Calculated properties

tetragonal Mo5Si3 [I4/mcm], W5Si3 prototype, [110] tensile loading, all other stresses zero / r2SCAN meta-GGA (remark: not checked against measurements; in r2SCAN an instability sets in before the peak) / nominal tensile strain at the stress maximum: 17.5 %
short-circuited VN(001)/KNbO3(001)/VN(001) heterostructure with KNbO3 in the tetragonal P4mm phase, 17 cation planes thick, ending in KO, rock-salt VN strained to fit the film, started as one domain, polarity named as it started, at the interface that the polarization points away from / r2SCAN+rVV10 (remark: not checked against measurements; the film split into two opposed domains, so its polarization and field are only means) / d_int (last cation plane of the film to first plane of the electrode): 2.66 Å / buckling Δz of the first electrode plane: 0.80 Å / area-normalized Bader charge of the adjacent half-electrode: 2.68 e/nm² / ⟨q_Bader⟩ of the film's outermost O atoms: -1.08 e / greatest out-of-plane protrusion of the film's O atoms past its interfacial cation layer: 0.50 Å
a-InGaZnO4 at a low density of 4.75 g/cm³, In atom (neighbours O at 2.11, 2.12, 2.15, 2.16 and 2.21 Å; nearest metal Ga at 3.00 Å; 5.48 Å from the defect) at an O vacancy holding one H (charge 0; as H on metal; the missing O was bonded to 2 In and 1 Zn; nearest metals In at 1.6 Å, Zn at 2.4 Å, In at 2.4 Å, Ga at 3.0 Å and In at 3.7 Å) / r2SCAN meta-GGA (remark: a learned potential made the glass; it may ionize in a larger cell; this form is never the stable one in HSE06) / s-projected atomic spin population (PAW sphere): 0.006 electrons / p contribution to the atom's net spin in its projector augmented-wave (PAW) sphere: 0.003 electrons / d-orbital spin population in the atom's PAW sphere: 0.001 electrons
bare monoclinic WO3(001), ordered monolayer of the phosphonic acid C6H2F5O3P (R-PO(OH)2 → RPO3H* + H*, R = pentafluorophenyl, H* on a surface anion), 3.69 molecules per nm², 2 per cell / rev-vdW-DF2 (remark: this kind of calculation missed its lab check; such changes were mostly too negative; protons moved, so the layer isn't quite the equation's product) / coating-induced work function change Δφ from the vacuum level shift under flat-band conditions: -0.56 eV
zero-bias MIM junction of FE HfO2(001) (Pca2_1) with Mo(110) on both sides, 8 cation planes thick, bcc Mo strained to fit the film, abrupt single-domain model, polarization counted from cubic fluorite, with 1/2 O added and 1/2 H added for each outermost cation at its top interface, polarized away from the top interface / TASK on r2SCAN+rVV10 geometries (remark: the same calculation in HSE06 missed its lab check) / electron SBH at the interface on the tail side of the polarization vector: 2.47 eV / electron Schottky barrier height with polarization pointing toward the interface: 2.86 eV / p-type Schottky barrier with polarisation pointing away from the interface: 3.37 eV / EF − EV at the interface that the polarisation points towards: 2.99 eV
the reactant complex of the gas-phase ligand exchange IrHF5 + SiH4 → IrH2F4 + SiH3F, quartet / ωB97X-D3(BJ) / length of the Ir–F bond that is cleaved in the reaction: 1.84 Å / Mayer bond index of the Ir-F bond that the reaction cleaves: 0.93 / length of the Si–H bond that is cleaved in the reaction: 1.49 Å / Mayer bond index of the Si-H bond that the reaction cleaves: 0.94 / distance between the Ir and H atoms that become bonded in the reaction: 3.65 Å / Mayer bond order for the iridium–hydrogen bond established in the course of the reaction: 0.00
amorphous In-Ga-Zn oxide (In:Ga:Zn = 2:3:1), hydroxyl's O at interstitial H (charge +1) / LAK ΔSCF on r2SCAN geometries (remark: a learned potential made the glass; without the cell's charged background, about 0.2 eV higher per unit of positive charge; some sites aren't minima in HSE06; some sites include a lasting rearrangement of the glass) / site-averaged O 1s CLS (34 sites, site BE minus mean O BE in the defect-free film): 1.51 eV / O 1s binding energy minus its mean over O atoms in the defect-free film, lowest of 34 sites: 1.00 eV / O 1s core-level binding energy shift relative to the O average in the defect-free film (maximum over 34 sites): 2.27 eV / mean shift in O 1s core-electron binding energy (ΔCEBE) across the 4 sites whose first coordination shell is 2 Ga, measured from the O average in the defect-free film: 1.76 eV / O 1s core-level binding energy shift relative to the O average in the defect-free film, averaged over the 3 sites bonded to 2 In and 1 Zn: 1.33 eV / mean shift in O 1s core-electron binding energy (ΔCEBE) across the 6 sites whose first coordination shell is 3 In, measured from the O average in the defect-free film: 1.48 eV
H transfer to the surface (SiHCl3* → SiCl3* + H*) on the Si-terminated NbSi2(10-12) slab with a preadsorbed F layer of 16.3 atoms nm⁻², lateral cell area: 1.53 nm² / harmonic transition-state theory on optB88-vdW//rev-vdW-DF2 (remark: the same calculation in rev-vdW-DF2 missed its lab check on clean surfaces' barriers; the layer has a lower arrangement that the search missed; the barrier may be too high, as the path starts above the reactants' lowest state; the surface itself rearranges; the layer rearranges into a higher form than its reference, and a lower one may exist; may include a further rebuilding of the surface; may be too fast, as any rise to the separated fragments isn't counted) / log10 of the unblocked reaction probability per gas-surface encounter at 300 °C (no blocking by the layer): -31.6